Calculated properties

| Compound | Space group | Functional | CIE L* | Redness (a*) | CIE 1976 b* coordinate | C* (CIELAB color) |
|---|---|---|---|---|---|---|
| Zr3AsN | Cmcm, #63 | r2SCAN meta-GGA | 79 | -1 | 5 | 5 |
| Sc5RuZn4 | P4/mmm, #123 | r2SCAN meta-GGA | 73 | 3 | 0.00 | 3 |
| RhIr2Ga4 | I4/mmm, #139 | r2SCAN meta-GGA | 78 | -3 | -2 | 3 |
| NbNi4Pd | F-43m, #216 | r2SCAN meta-GGA | 82 | 2 | -2 | 3 |
| ordered Hf2In0.5Ga0.5P | P-6m2, #187 | r2SCAN meta-GGA | 77 | -3 | 0.00 | 3 |
| La3Rh4Ge4 | I-43m | r2SCAN meta-GGA | 75 | -2 | 0.00 | 2 |
| Sc3Ru3AsP2 | P-62m | r2SCAN meta-GGA | 74 | 3 | -1 | 4 |
| Mn2NbGa | P4/mmm, #123 | r2SCAN meta-GGA | 77 | 2 | -1 | 2 |